DFT results

Calculations on W3MoS6O2 [Cm] with DFT-LDA (remark: doubtful: it includes the strain energy of another functional's geometry) yield an energy of mixing ΔE_mix (reference states: W3MoS8 and W3MoO8, both in space group Imm2) of 50.66 meV/atom.
With r2SCAN meta-GGA, we obtain for monoclinic W3MoS4O4 [Cm] (remark: doubtful: it includes the strain energy of another functional's geometry) an energy of mixing ΔE_mix (reference states: W3MoS8 and W3MoO8, both in space group Imm2) of 49.12 meV/atom.
Calculations on monoclinic W3MoS2O6 [Cm] with r2SCAN meta-GGA (remark: doubtful: it includes the strain energy of another functional's geometry) yield an energy of mixing ΔE_mix (reference states: W3MoS8 and W3MoO8, both in space group Imm2) of 46.59 meV/atom.